| crystal | symmetry | system | method | formation energy [eV] |
|---|---|---|---|---|
| trigonal Ba3Y2MoO9 | P-3m1 | neutral O vacancy defect (Vac(O)) (6-fold site), 30-atom simulation cell, with respect to the elemental phases | GGA-PBEsol | 4.93 |
| trigonal Mg7Zn | P3m1 | neutral Zn vacancy defect (Vac(Zn)), supercell size: 72 atoms, chemical potential limit: Mg-rich | SevenNet-l3i5 (machine-learned potential) | 0.71 |
| orthorhombic Pt2Pd4B | Fddd | neutral Pt vacancy defect (Vac(Pt)), 28-atom simulation cell, with respect to the elemental phases | r²SCAN | 1.29 |
| trigonal RbK3Na2As2 | P3m1 | neutral Rb vacancy defect (Vac(Rb)), 32-atom simulation cell, with respect to the elemental phases | r²SCAN | 1.13 |